tetragonal Zr-Ta-Fe compound Zr2TaFe(110) (P4mm, #99) (10.9 Å film) was studied in r²SCAN, where its surface energy equals 1.8 J/m².
Within GGA-PBEsol, orthorhombic Fe-Co-Ga compound Fe5Co6Ga(001) (Immm, #71) (6.0 Å film) is found to have a surface energy of 2.8 J/m².